DFT results

1. Ti2FeGe2 (space group P4/mbm): DFT (r2SCAN) (remark: metallic, and in good metals electrons carry most of the heat) B/G ratio 1.60, longitudinal acoustic velocity 6.27 km/s, sound velocity vT (shear mode) 3.67 km/s, average sound velocity 4.06 km/s, Debye temperature TD 490 K, minimal lattice thermal conductivity (k_min) 1.2 W/m·K
2. tetragonal AuK2O2 (space group I4/mmm, no. 139): r2SCAN shifted to the HSE06 gap static refractive index n(0) 2.06, ε_inf 4.24, 589 nm refractive index 1.73, zero-frequency electronic birefringence Δn(0) 0.633, birefringence Δn at 589 nm 0.957, absorption threshold for vertical transitions at α = 1 μm⁻¹ 1.73 eV
3. trigonal Rh3Si2 (space group P-3m1, no. 164): DFT (r2SCAN) reflectance (λ = 450 nm) 45 %, reflectance (λ = 550 nm) 50 %, reflectance (λ = 633 nm) 52 %, reflectance (λ = 650 nm) 51 %
4. orthorhombic MnO2 (space group Pbcn, no. 60): r2SCAN+U shifted to the HSE06 gap static refractive index n(0) 2.82, ε_inf 7.98, 589 nm refractive index 3.14, zero-frequency electronic birefringence Δn(0) 0.064, birefringence Δn at 589 nm 0.081, absorption threshold for vertical transitions at α = 1 μm⁻¹ 2.66 eV; vs experimental value: MnO2 (phase not stated): refractive index 2.4
5. trigonal H6K2PtS6 (space group P-3, no. 147): r2SCAN+rVV10 effective mass of holes in the a–b plane 9.9 m_e, m*h,∥c 7.8 m_e
6. tetragonal Ca2HfRh5Si2 (space group P4/mbm, no. 127): DFT (r2SCAN) real part of the dielectric constant at a wavelength of 633 nm -0.46, imaginary relative permittivity (2nk) at 633 nm 13
7. tetragonal Au4Zr (space group I4/m, no. 87): DFT (r2SCAN) shear modulus 35.4 GPa, tensile modulus 98.9 GPa, Poisson's coefficient ν 0.39, mass per unit volume 16.2 g cm⁻³, bulk modulus under hydrostatic loading 157 GPa, universal anisotropy factor AU 1.2
8. monoclinic AgCeKTe3 (space group P21/m, no. 11): r2SCAN+rVV10 dNN(Ag–Te) 2.82 Å, dNN(Ce–Te) 3.03 Å, dNN(K–Te) 3.53 Å